Task: estimate the DFT-r2SCAN result for β-MoSi2 in P6222 (remark: doubtful: it includes the strain energy of another functional's geometry).
Answer: formation energy -0.43 eV/atom
In experiments on MoSi2 (I4/mmm), the formation enthalpy is -0.455 eV/atom (298 K).

Q: What does DFT (LDA) give for WHfMo2Se8 in #25 (remark: doubtful: it includes the strain energy of another functional's geometry)?
A: The formation energy is -0.74 eV/atom.

Q: What does DFT-PBE give for 1T-HfS2 in #164 (remark: doubtful: it includes the strain energy of another functional's geometry)?
A: The formation energy is -1.64 eV/atom.

Q: What does DFT-PBEsol give for Ti2TaNbO8 in #21 (remark: doubtful: it includes the strain energy of another functional's geometry)?
A: The formation energy is -3.03 eV/atom.

Q: What does MACE-MPA-0 (machine-learned potential) give for a 2D form of MoW3Se2Te6?
A: The formation energy is -0.23 eV/atom.

Task: estimate the DFT-PBEsol result for ZnAl2S4 in #227.
Answer: formation energy -1.07 eV/atom

Q: What does DFT (LDA) give for YAlIn2N4 in #65 (remark: doubtful: it includes the strain energy of another functional's geometry)?
A: The formation energy is -0.83 eV/atom.

Q: What does DFT-PBE give for Y2AlGa3N6 in #1 (remark: doubtful: it includes the strain energy of another functional's geometry)?
A: The formation energy is -0.88 eV/atom.

Task: estimate the DFT-PBEsol result for Sn4S4Te3Se in #156 (remark: doubtful: it includes the strain energy of another functional's geometry).
Answer: formation energy -0.24 eV/atom

Task: estimate the MACE-MPA-0 (machine-learned potential) result for W2Si3Ge in #38.
Answer: formation energy -0.24 eV/atom

Q: What does DFT-PBE give for Sn3SbAs2 in #71?
A: The formation energy is -0.02 eV/atom.

Task: estimate the DFT-PBE result for Pb3CdZnSe5 in #8.
Answer: formation energy -0.50 eV/atom

Q: What does PBE+D3(BJ) give for a 2D form of Mo2ReS6 in #8 (1 layer)?
A: The formation energy is -0.70 eV/atom.

Task: estimate the DFT (LDA) result for HfCoNiSi2 in C2/m.
Answer: formation energy -0.84 eV/atom

Q: What does PET-OMAD-S (machine-learned potential) give for LiAlS2 in R3m?
A: The formation energy is -1.15 eV/atom.

Task: estimate the DFT (LDA) result for In5P2Sb3 in Imm2.
Answer: formation energy -0.11 eV/atom

Task: estimate the DFT-PBEsol result for W2MoS3O6 in #65.
Answer: formation energy -1.20 eV/atom

Q: What does SevenNet-l3i5+D3(BJ) (machine-learned potential) give for a 2D form of CuInP2Se6 in #163 (1 layer)?
A: The formation energy is -0.12 eV/atom.

Q: What does r2SCAN+D3(BJ) give for Cs2Pb2Br3Cl3 in #69 (remark: doubtful: it includes the strain energy of another functional's geometry)?
A: The formation energy is -1.73 eV/atom.

Q: What does DFT (LDA) give for TiVS4 in #10 (remark: doubtful: it includes the strain energy of another functional's geometry)?
A: The formation energy is -1.32 eV/atom.

Task: estimate the PBE+D3 result for a 2D form of BiSb3Se2Te4 in #8 (1 layer) (remark: doubtful: it includes the strain energy of another functional's geometry).
Answer: formation energy -0.15 eV/atom

Q: What does MACE-MPA-0 (machine-learned potential) give for LiH4N3C3O4 in #2 (remark: doubtful: it includes the strain energy of another functional's geometry)?
A: The formation energy is -1.02 eV/atom.

Q: What does DFT-r2SCAN give for LiCa3MgB3N6 in R-3m?
A: The formation energy is -1.24 eV/atom.

Task: estimate the DFT-PBEsol result for In2TeS in #31.
Answer: formation energy -0.38 eV/atom

Task: estimate the rev-vdW-DF2 result for NbMoSSe3 in P3m1 (remark: doubtful: it includes the strain energy of another functional's geometry).
Answer: formation energy -0.82 eV/atom

Q: What does DFT-PBE give for a sheet of In2SeS in R3m (1 layer) (remark: doubtful: it includes the strain energy of another functional's geometry)?
A: The formation energy is -0.53 eV/atom.

Q: What does SevenNet-0 (machine-learned potential) give for scheelite-type ZrSiO4?
A: The formation energy is -3.05 eV/atom.
Experiment gives ZrSiO4 (phase not stated) a formation enthalpy of -3.5125 eV/atom (298 K).

Task: estimate the DFT-PBEsol result for HfZrO4 in #11.
Answer: formation energy -3.73 eV/atom

Task: estimate the DFT (LDA) result for La3Y3Nb2O14 in #5.
Answer: formation energy -3.69 eV/atom

Task: estimate the DFT-PBE result for B4PN3 in #215.
Answer: formation energy -0.53 eV/atom

Q: What does DFT-PBE give for Sr7CaIn2Bi2 in #42?
A: The formation energy is -0.50 eV/atom.

Task: estimate the DFT-PBE result for WMo2Si6 in #21.
Answer: formation energy -0.40 eV/atom